Relaxed structures from a DFT study of the etch step (*N)2(*NH)SiH + HF(g) + HF(g) → (*N)2SiHF···*NH2 + HF(g) (HF adding across the Si-N back bond (to *NH), with a second HF as the proton's relay) on β-Si3N4(0001) with 6.0 Si-H and 6.0 NH per nm²

They can include metastable forms, forms that only their symmetry keeps from distorting, and reference structures, such as a clean host or a free molecule. Many lattices were held, and may come from another functional. Learned potentials proposed many of the starting structures, and made any amorphous part.

A slab (2 F, 38 H, 60 N and 45 Si atoms), relaxed in r2SCAN+rVV10 with the first 60 atoms held:
145
Lattice="13.1581 0 0 -6.5791 11.3953 0 0 0 25" pbc="T T F"
H 10.907 0.976 6
H 6.859 1.361 6
H 1.971 1.461 6
H 4.328 4.775 6
H 0.28 5.159 6
H 8.55 5.26 6
H -2.251 8.573 6
H 6.859 8.958 6
H 1.971 9.058 6
H 4.546 1.866 6.36
H -0.657 2.727 6.36
H 9.269 3.005 6.359
H -2.033 5.664 6.36
H 5.922 6.525 6.36
H 2.689 6.803 6.359
H 4.546 9.463 6.36
H -0.657 10.323 6.36
H -3.89 10.602 6.359
N 8.772 0 7.197
Si 10.487 0.212 7.197
Si 7.731 1.379 7.197
Si 1.52 2.207 7.197
N -0.203 2.392 7.197
N 4.609 2.426 7.197
N 8.752 2.779 7.197
N 2.193 3.798 7.197
Si 3.908 4.011 7.197
Si 1.152 5.177 7.197
Si 8.099 6.006 7.197
N -1.97 6.225 7.197
N 6.376 6.191 7.197
N 2.173 6.577 7.197
N -4.386 7.597 7.197
Si -2.672 7.809 7.197
Si 7.731 8.975 7.197
Si 1.52 9.804 7.197
N -0.203 9.989 7.197
N 4.609 10.023 7.197
N -4.406 10.375 7.197
N 4.386 0 8.649
N 10.985 1.02 8.649
N 1.97 1.372 8.649
N 6.783 1.406 8.649
Si 5.059 1.591 8.649
Si -1.152 2.42 8.649
Si 9.251 3.586 8.649
N -2.193 3.799 8.649
N 4.406 4.818 8.649
N 0.203 5.205 8.649
N 8.549 5.171 8.649
Si -1.52 5.389 8.649
Si 5.427 6.218 8.649
Si 2.672 7.384 8.649
N 4.386 7.597 8.649
N -2.173 8.617 8.649
N 1.97 8.969 8.649
N 6.782 9.003 8.649
Si 5.059 9.188 8.649
Si -1.152 10.017 8.649
Si -3.908 11.183 8.649
N 8.77 0.003 10.106
Si 10.486 0.201 10.089
Si 7.739 1.389 10.094
Si 1.511 2.213 10.087
N -0.218 2.387 10.109
N 4.612 2.416 10.099
N 8.766 2.792 10.105
N 2.192 3.799 10.106
Si 3.908 4.003 10.091
Si 1.161 5.185 10.094
Si 8.091 6.007 10.095
N -1.964 6.207 10.106
N 6.363 6.191 10.101
N 2.181 6.59 10.105
N 8.771 7.595 10.108
Si -2.672 7.797 10.094
Si 7.737 8.979 10.094
Si 1.508 9.811 10.092
N -0.22 9.992 10.103
N 4.616 10.013 10.102
N -4.401 10.387 10.102
N 10.957 1.021 11.526
N 1.99 1.392 11.519
N 6.784 1.394 11.528
N 4.38 4.832 11.525
N 0.213 5.175 11.535
N 8.573 5.186 11.532
N -2.204 8.622 11.529
N 1.982 8.991 11.529
N 6.789 8.982 11.531
Si 5.071 1.594 11.563
Si -1.155 2.386 11.577
Si 9.251 3.596 11.575
Si -1.503 5.388 11.573
Si 5.42 6.212 11.565
Si 2.667 7.409 11.565
Si 5.076 9.197 11.571
Si -1.167 10.002 11.565
Si -3.916 11.194 11.565
N 4.384 0.003 11.677
N -2.175 3.788 11.706
N 4.388 7.605 11.677
N 4.591 2.502 12.942
N 6.436 6.159 12.945
N -0.159 9.946 12.95
N 4.604 10.112 12.948
N -4.477 10.348 12.949
Si 10.437 0.261 12.996
Si 7.686 1.353 13.005
Si 1.617 2.215 12.986
N -0.134 2.265 13.007
N 8.697 2.737 12.954
Si 3.897 4.069 12.999
Si 1.121 5.176 13.009
Si 8.143 5.995 13.006
N -1.971 6.295 12.952
N 2.116 6.563 12.953
Si -2.685 7.855 13.006
Si 7.696 8.945 13.008
Si 1.546 9.787 13.004
N 2.188 3.825 13.135
N -4.388 7.599 13.146
N 2.165 11.391 13.135
H 4.581 1.962 13.799
H -0.505 2.855 13.756
H 9.205 2.962 13.802
H -1.998 5.752 13.807
H 5.98 6.462 13.797
H 2.587 6.831 13.809
H 4.657 9.6 13.82
H -0.621 10.235 13.803
H -4.041 10.639 13.816
H -0.181 0.909 14.112
H 10.859 1.085 14.14
H 2.112 1.425 14.128
H 6.768 1.368 14.164
H 4.362 4.848 14.165
H 0.203 5.165 14.167
H 8.583 5.198 14.168
H -2.218 8.64 14.167
H 1.996 8.996 14.168
H 6.776 8.954 14.164
F -0.112 0.429 14.959
H -0.474 1.785 15.817
F -0.67 2.692 15.994

A slab (2 F, 38 H, 60 N and 45 Si atoms), relaxed in r2SCAN+rVV10 with the first 60 atoms held:
145
Lattice="13.1581 0 0 -6.5791 11.3953 0 0 0 25" pbc="T T F"
H 10.907 0.976 6
H 6.859 1.361 6
H 1.971 1.461 6
H 4.328 4.775 6
H 0.28 5.159 6
H 8.55 5.26 6
H -2.251 8.573 6
H 6.859 8.958 6
H 1.971 9.058 6
H 4.546 1.866 6.36
H -0.657 2.727 6.36
H 9.269 3.005 6.359
H -2.033 5.664 6.36
H 5.922 6.525 6.36
H 2.689 6.803 6.359
H 4.546 9.463 6.36
H -0.657 10.323 6.36
H -3.89 10.602 6.359
N 8.772 0 7.197
Si 10.487 0.212 7.197
Si 7.731 1.379 7.197
Si 1.52 2.207 7.197
N -0.203 2.392 7.197
N 4.609 2.426 7.197
N 8.752 2.779 7.197
N 2.193 3.798 7.197
Si 3.908 4.011 7.197
Si 1.152 5.177 7.197
Si 8.099 6.006 7.197
N -1.97 6.225 7.197
N 6.376 6.191 7.197
N 2.173 6.577 7.197
N -4.386 7.597 7.197
Si -2.672 7.809 7.197
Si 7.731 8.975 7.197
Si 1.52 9.804 7.197
N -0.203 9.989 7.197
N 4.609 10.023 7.197
N -4.406 10.375 7.197
N 4.386 0 8.649
N 10.985 1.02 8.649
N 1.97 1.372 8.649
N 6.783 1.406 8.649
Si 5.059 1.591 8.649
Si -1.152 2.42 8.649
Si 9.251 3.586 8.649
N -2.193 3.799 8.649
N 4.406 4.818 8.649
N 0.203 5.205 8.649
N 8.549 5.171 8.649
Si -1.52 5.389 8.649
Si 5.427 6.218 8.649
Si 2.672 7.384 8.649
N 4.386 7.597 8.649
N -2.173 8.617 8.649
N 1.97 8.969 8.649
N 6.782 9.003 8.649
Si 5.059 9.188 8.649
Si -1.152 10.017 8.649
Si -3.908 11.183 8.649
Si 10.48 0.189 10.08
Si 7.74 1.381 10.091
Si 1.524 2.2 10.126
N -0.215 2.396 10.097
N 4.618 2.418 10.099
N 8.771 2.785 10.105
N 2.197 3.793 10.099
Si 3.909 4.002 10.088
Si 1.166 5.172 10.091
Si 8.092 6.013 10.092
N -1.955 6.211 10.108
N 6.367 6.195 10.098
N 2.171 6.589 10.104
N -4.383 7.597 10.105
Si -2.669 7.802 10.096
Si 7.742 8.986 10.094
Si 1.501 9.804 10.095
N -0.224 9.992 10.106
N 4.616 10.008 10.103
N -4.403 10.397 10.11
N 2.191 11.39 10.103
N 10.952 1.015 11.522
N 6.793 1.374 11.522
Si -1.199 2.396 11.498
N 4.382 4.843 11.51
N 0.219 5.134 11.539
N 8.571 5.184 11.528
N -2.202 8.626 11.531
N 1.977 8.985 11.534
N 6.787 8.961 11.525
N 1.946 1.403 11.585
Si 5.079 1.601 11.564
Si 9.239 3.597 11.572
Si -1.492 5.396 11.573
Si 5.423 6.214 11.559
Si 2.662 7.4 11.567
Si 5.079 9.186 11.568
Si -1.178 10.016 11.568
Si -3.936 11.22 11.586
N 4.375 0.017 11.684
N -2.18 3.794 11.704
N 4.382 7.601 11.678
N 4.691 2.548 12.94
N 8.7 2.728 12.948
N 6.437 6.155 12.942
N 4.622 10.11 12.944
N -4.48 10.318 12.946
Si 10.432 0.242 12.994
Si 7.684 1.345 13.002
N -0.174 2.195 12.985
Si 3.923 4.076 12.985
Si 1.15 5.136 13.003
Si 8.142 5.987 13.004
N -1.957 6.3 12.95
N 2.109 6.548 12.954
Si -2.685 7.858 13.007
Si 7.694 8.925 13.004
Si 1.536 9.779 13.009
N -0.165 9.956 12.952
N 2.224 3.8 13.116
N 8.775 7.583 13.145
N 2.167 11.383 13.141
Si 1.72 2.16 13.235
H -0.4 1.262 13.358
H -0.529 2.812 13.719
H 4.62 1.994 13.785
H 9.152 3.001 13.812
H -1.963 5.767 13.812
H 5.977 6.45 13.795
H 2.607 6.791 13.802
H 4.748 9.634 13.829
H -0.626 10.251 13.804
H -4.125 10.659 13.831
H 2.65 1.21 13.878
H 10.908 1.044 14.142
H 4.364 4.879 14.145
H 0.212 5.089 14.149
H 6.781 1.36 14.169
H 8.584 5.181 14.162
H -2.217 8.633 14.173
H 6.77 8.921 14.157
H 1.983 8.988 14.173
F 1.134 2.327 14.954
F 0.109 0.145 15.278
H 0.55 0.999 15.333

A slab (2 F, 38 H, 60 N and 45 Si atoms), relaxed in r2SCAN+rVV10 with the first 60 atoms held:
145
Lattice="13.1581 0 0 -6.5791 11.3953 0 0 0 25" pbc="T T F"
H 10.907 0.976 6
H 6.859 1.361 6
H 1.971 1.461 6
H 4.328 4.775 6
H 0.28 5.159 6
H 8.55 5.26 6
H -2.251 8.573 6
H 6.859 8.958 6
H 1.971 9.058 6
H 4.546 1.866 6.36
H -0.657 2.727 6.36
H 9.269 3.005 6.359
H -2.033 5.664 6.36
H 5.922 6.525 6.36
H 2.689 6.803 6.359
H 4.546 9.463 6.36
H -0.657 10.323 6.36
H -3.89 10.602 6.359
N 8.772 0 7.197
Si 10.487 0.212 7.197
Si 7.731 1.379 7.197
Si 1.52 2.207 7.197
N -0.203 2.392 7.197
N 4.609 2.426 7.197
N 8.752 2.779 7.197
N 2.193 3.798 7.197
Si 3.908 4.011 7.197
Si 1.152 5.177 7.197
Si 8.099 6.006 7.197
N -1.97 6.225 7.197
N 6.376 6.191 7.197
N 2.173 6.577 7.197
N -4.386 7.597 7.197
Si -2.672 7.809 7.197
Si 7.731 8.975 7.197
Si 1.52 9.804 7.197
N -0.203 9.989 7.197
N 4.609 10.023 7.197
N -4.406 10.375 7.197
N 4.386 0 8.649
N 10.985 1.02 8.649
N 1.97 1.372 8.649
N 6.783 1.406 8.649
Si 5.059 1.591 8.649
Si -1.152 2.42 8.649
Si 9.251 3.586 8.649
N -2.193 3.799 8.649
N 4.406 4.818 8.649
N 0.203 5.205 8.649
N 8.549 5.171 8.649
Si -1.52 5.389 8.649
Si 5.427 6.218 8.649
Si 2.672 7.384 8.649
N 4.386 7.597 8.649
N -2.173 8.617 8.649
N 1.97 8.969 8.649
N 6.782 9.003 8.649
Si 5.059 9.188 8.649
Si -1.152 10.017 8.649
Si -3.908 11.183 8.649
N 8.775 0.003 10.112
Si 10.492 0.199 10.092
Si 7.74 1.389 10.096
Si 1.506 2.21 10.09
N -0.22 2.392 10.103
N 4.611 2.411 10.104
N 8.766 2.79 10.104
N 2.191 3.796 10.112
Si 3.909 4 10.093
Si 1.161 5.185 10.093
Si 8.09 6.008 10.095
N -1.961 6.213 10.101
N 6.362 6.19 10.101
N 2.182 6.589 10.104
N -4.386 7.596 10.108
Si -2.67 7.798 10.094
Si 7.74 8.981 10.093
Si 1.508 9.812 10.093
N -0.22 9.992 10.104
N 4.617 10.009 10.102
N -4.399 10.389 10.103
N 10.985 1.006 11.538
N 1.957 1.382 11.535
N 6.791 1.397 11.535
N 4.382 4.823 11.529
N 0.215 5.189 11.537
N 8.562 5.186 11.532
N -2.194 8.611 11.536
N 1.98 8.99 11.529
N 6.794 8.985 11.532
Si 5.076 1.589 11.568
Si -1.169 2.399 11.563
Si 9.246 3.6 11.572
Si -1.505 5.393 11.567
Si 5.421 6.205 11.565
Si 2.67 7.411 11.56
Si 5.081 9.188 11.567
Si -1.167 9.999 11.568
Si -3.919 11.193 11.571
N 4.381 0 11.679
N -2.184 3.797 11.668
N 4.39 7.599 11.672
N 4.586 2.49 12.947
N 6.434 6.161 12.947
Si 10.457 0.241 13.005
Si 7.706 1.36 13.009
Si 1.582 2.22 12.995
N -0.165 2.413 13.006
N 8.722 2.736 12.955
Si 3.899 4.059 13.004
Si 1.134 5.185 13.004
Si 8.14 5.988 13.012
N -1.98 6.274 12.958
N 2.131 6.566 12.954
Si -2.681 7.837 13.011
Si 7.702 8.938 13.008
Si 1.549 9.791 13.004
N -0.155 9.952 12.952
N 4.601 10.083 12.951
N -4.465 10.338 12.956
N 2.19 3.821 13.145
N 2.178 11.391 13.14
N 8.773 7.592 13.153
H -0.442 3.265 13.5
H 4.587 1.953 13.805
H 9.258 2.963 13.789
H -2.081 5.69 13.785
H 5.975 6.465 13.797
H 2.622 6.818 13.803
H 4.565 9.531 13.799
H -0.614 10.252 13.804
H -3.948 10.561 13.798
H 2.006 1.405 14.149
H 10.897 1.02 14.167
H 6.785 1.373 14.167
H 4.368 4.837 14.169
H 0.211 5.171 14.16
H 8.577 5.187 14.171
H -2.213 8.631 14.167
H 1.997 8.997 14.168
H 6.782 8.953 14.165
H -0.455 1.811 14.535
F 10.887 3.718 15.118
H -1.681 3.038 15.424
F -0.56 1.894 15.509

A slab (2 F, 38 H, 60 N and 45 Si atoms), relaxed in r2SCAN+rVV10 with the first 60 atoms held:
145
Lattice="13.1581 0 0 -6.5791 11.3953 0 0 0 25" pbc="T T F"
H 10.907 0.976 6
H 6.859 1.361 6
H 1.971 1.461 6
H 4.328 4.775 6
H 0.28 5.159 6
H 8.55 5.26 6
H -2.251 8.573 6
H 6.859 8.958 6
H 1.971 9.058 6
H 4.546 1.866 6.36
H -0.657 2.727 6.36
H 9.269 3.005 6.359
H -2.033 5.664 6.36
H 5.922 6.525 6.36
H 2.689 6.803 6.359
H 4.546 9.463 6.36
H -0.657 10.323 6.36
H -3.89 10.602 6.359
N 8.772 0 7.197
Si 10.487 0.212 7.197
Si 7.731 1.379 7.197
Si 1.52 2.207 7.197
N -0.203 2.392 7.197
N 4.609 2.426 7.197
N 8.752 2.779 7.197
N 2.193 3.798 7.197
Si 3.908 4.011 7.197
Si 1.152 5.177 7.197
Si 8.099 6.006 7.197
N -1.97 6.225 7.197
N 6.376 6.191 7.197
N 2.173 6.577 7.197
N -4.386 7.597 7.197
Si -2.672 7.809 7.197
Si 7.731 8.975 7.197
Si 1.52 9.804 7.197
N -0.203 9.989 7.197
N 4.609 10.023 7.197
N -4.406 10.375 7.197
N 4.386 0 8.649
N 10.985 1.02 8.649
N 1.97 1.372 8.649
N 6.783 1.406 8.649
Si 5.059 1.591 8.649
Si -1.152 2.42 8.649
Si 9.251 3.586 8.649
N -2.193 3.799 8.649
N 4.406 4.818 8.649
N 0.203 5.205 8.649
N 8.549 5.171 8.649
Si -1.52 5.389 8.649
Si 5.427 6.218 8.649
Si 2.672 7.384 8.649
N 4.386 7.597 8.649
N -2.173 8.617 8.649
N 1.97 8.969 8.649
N 6.782 9.003 8.649
Si 5.059 9.188 8.649
Si -1.152 10.017 8.649
Si -3.908 11.183 8.649
N 8.77 0.002 10.107
Si 10.486 0.2 10.088
Si 7.739 1.389 10.094
Si 1.51 2.213 10.087
N -0.218 2.388 10.108
N 4.612 2.415 10.101
N 8.766 2.791 10.105
N 2.192 3.799 10.107
Si 3.909 4.003 10.092
Si 1.161 5.185 10.094
Si 8.09 6.007 10.095
N -1.963 6.208 10.106
N 6.363 6.191 10.102
N 2.18 6.591 10.105
N 8.771 7.595 10.109
Si -2.671 7.797 10.094
Si 7.738 8.98 10.094
Si 1.507 9.81 10.093
N -0.22 9.99 10.104
N 4.615 10.011 10.102
N -4.399 10.387 10.103
N 10.96 1.019 11.525
N 1.987 1.39 11.52
N 6.785 1.394 11.529
N 4.381 4.83 11.527
N 0.213 5.177 11.535
N 8.571 5.185 11.532
N -2.202 8.619 11.531
N 1.981 8.991 11.531
N 6.79 8.981 11.531
Si 5.071 1.593 11.564
Si -1.156 2.386 11.575
Si 9.251 3.596 11.574
Si -1.503 5.388 11.572
Si 5.42 6.211 11.566
Si 2.667 7.408 11.565
Si 5.077 9.196 11.571
Si -1.167 10.001 11.567
Si -3.916 11.194 11.567
N 4.384 0.001 11.679
N -2.176 3.788 11.703
N 4.388 7.605 11.681
N 4.59 2.499 12.943
N 6.437 6.158 12.947
Si 10.438 0.26 12.995
Si 7.688 1.353 13.005
Si 1.612 2.214 12.987
N -0.137 2.28 13.005
N 8.701 2.736 12.954
Si 3.898 4.067 13.001
Si 1.123 5.176 13.008
Si 8.144 5.993 13.007
N -1.972 6.291 12.954
N 2.119 6.562 12.954
Si -2.684 7.85 13.008
Si 7.697 8.944 13.008
Si 1.545 9.787 13.005
N -0.159 9.946 12.953
N 4.608 10.111 12.951
N -4.477 10.348 12.952
N 2.189 3.823 13.136
N -4.387 7.598 13.149
N 2.165 11.39 13.138
H -0.51 2.89 13.737
H 4.577 1.959 13.799
H 9.223 2.951 13.796
H -2.003 5.742 13.806
H 5.982 6.469 13.796
H 2.593 6.826 13.808
H 4.626 9.585 13.816
H -0.62 10.241 13.805
H -4.02 10.621 13.814
H 10.854 1.087 14.136
H 2.1 1.423 14.13
H -0.201 0.979 14.192
H 6.77 1.369 14.164
H 4.363 4.845 14.168
H 0.206 5.167 14.166
H 8.587 5.194 14.168
H -2.217 8.637 14.168
H 1.996 8.997 14.17
H 6.779 8.955 14.165
F -0.159 0.576 15.078
H -0.736 1.963 15.772
F -1.018 2.862 15.84

A slab (2 F, 38 H, 60 N and 45 Si atoms), relaxed in r2SCAN+rVV10 with the first 60 atoms held:
145
Lattice="13.1581 0 0 -6.5791 11.3953 0 0 0 25" pbc="T T F"
H 10.907 0.976 6
H 6.859 1.361 6
H 1.971 1.461 6
H 4.328 4.775 6
H 0.28 5.159 6
H 8.55 5.26 6
H -2.251 8.573 6
H 6.859 8.958 6
H 1.971 9.058 6
H 4.546 1.866 6.36
H -0.657 2.727 6.36
H 9.269 3.005 6.359
H -2.033 5.664 6.36
H 5.922 6.525 6.36
H 2.689 6.803 6.359
H 4.546 9.463 6.36
H -0.657 10.323 6.36
H -3.89 10.602 6.359
N 8.772 0 7.197
Si 10.487 0.212 7.197
Si 7.731 1.379 7.197
Si 1.52 2.207 7.197
N -0.203 2.392 7.197
N 4.609 2.426 7.197
N 8.752 2.779 7.197
N 2.193 3.798 7.197
Si 3.908 4.011 7.197
Si 1.152 5.177 7.197
Si 8.099 6.006 7.197
N -1.97 6.225 7.197
N 6.376 6.191 7.197
N 2.173 6.577 7.197
N -4.386 7.597 7.197
Si -2.672 7.809 7.197
Si 7.731 8.975 7.197
Si 1.52 9.804 7.197
N -0.203 9.989 7.197
N 4.609 10.023 7.197
N -4.406 10.375 7.197
N 4.386 0 8.649
N 10.985 1.02 8.649
N 1.97 1.372 8.649
N 6.783 1.406 8.649
Si 5.059 1.591 8.649
Si -1.152 2.42 8.649
Si 9.251 3.586 8.649
N -2.193 3.799 8.649
N 4.406 4.818 8.649
N 0.203 5.205 8.649
N 8.549 5.171 8.649
Si -1.52 5.389 8.649
Si 5.427 6.218 8.649
Si 2.672 7.384 8.649
N 4.386 7.597 8.649
N -2.173 8.617 8.649
N 1.97 8.969 8.649
N 6.782 9.003 8.649
Si 5.059 9.188 8.649
Si -1.152 10.017 8.649
Si -3.908 11.183 8.649
N 8.773 0 10.108
Si 10.489 0.2 10.094
Si 7.741 1.384 10.093
Si 1.507 2.211 10.093
N -0.218 2.391 10.103
N 4.615 2.412 10.102
N 8.76 2.791 10.102
N 2.193 3.798 10.129
Si 3.91 3.998 10.091
Si 1.162 5.187 10.092
Si 8.089 6.01 10.094
N -1.962 6.212 10.103
N 6.36 6.189 10.103
N 2.181 6.589 10.103
N -4.386 7.597 10.109
Si -2.67 7.799 10.094
Si 7.739 8.983 10.094
Si 1.51 9.808 10.095
N -0.218 9.989 10.102
N 4.618 10.011 10.102
N -4.401 10.392 10.104
N 10.964 1.019 11.533
N 1.989 1.397 11.535
N 6.792 1.385 11.531
N 4.378 4.823 11.527
N 0.211 5.173 11.528
N 8.56 5.19 11.533
N -2.196 8.618 11.531
N 1.983 8.989 11.531
N 6.792 8.984 11.532
Si 5.079 1.584 11.562
Si -1.166 2.403 11.566
Si 9.238 3.601 11.568
Si -1.508 5.386 11.566
Si 5.418 6.21 11.567
Si 2.665 7.403 11.569
Si 5.077 9.189 11.568
Si -1.159 9.999 11.567
Si -3.913 11.196 11.568
N 10.962 3.796 11.68
N 4.387 7.599 11.672
N -2.192 11.392 11.676
N -0.144 2.37 12.948
N 4.596 2.485 12.942
N -1.972 6.289 12.949
N 2.127 6.54 12.945
N -0.145 9.959 12.95
Si 10.475 0.25 13.008
Si 7.701 1.344 13.006
Si 1.553 2.178 13.008
N 8.694 2.741 12.95
Si 3.927 4.057 13.002
Si 1.107 5.178 13
Si 8.136 5.996 13.008
N 6.43 6.162 12.951
Si -2.684 7.849 13.005
Si 7.699 8.946 13.008
Si 1.561 9.789 13.011
N 4.604 10.085 12.952
N -4.462 10.342 12.951
N -4.387 7.597 13.151
N 2.193 11.393 13.152
N 2.195 3.804 13.252
H 4.593 1.951 13.802
H -0.603 2.669 13.8
H 9.187 2.986 13.8
H -2.014 5.739 13.798
H 5.968 6.466 13.8
H 2.575 6.786 13.826
H 4.539 9.523 13.794
H -0.607 10.243 13.805
H -3.956 10.573 13.798
H 10.946 1.041 14.165
H 1.997 1.391 14.175
H 6.781 1.361 14.164
H 4.4 4.828 14.161
H 0.199 5.177 14.163
H 8.582 5.195 14.167
H -2.213 8.635 14.166
H 2.004 8.987 14.168
H 6.785 8.962 14.168
H 2.231 3.882 14.823
F 2.289 4.021 15.815
F 2.964 6.457 15.813
H 2.732 5.542 15.929
